DFT results

| crystal | theory | remark | rate per path of hopping in the easiest direction (25 °C) [s⁻¹] | rate per path of hopping in the easiest direction (100 °C) [s⁻¹] | rate per path of hopping in the easiest direction (250 °C) [s⁻¹] | rate per path of hopping in the easiest direction (400 °C) [s⁻¹] |
|---|---|---|---|---|---|---|
| a single Y adatom on Cu(111) | transition-state theory on r²SCAN+rVV10 | this method missed its lab check on barriers; only a scale, as the barrier is under 3 kT | 7.3e+11 | 8.3e+11 | 9.7e+11 | 1.1e+12 |